Calculated properties

[PBEsol] diffusion of the pair of substitutional Cl and a vacancy on Si sites along the (114)[1-10] symmetric tilt grain boundary in C11b MoSi2 (remark: not checked against measurements): ΔE_seg (reference: same defect in bulk MoSi2, negative = segregation favored) = -3.19 eV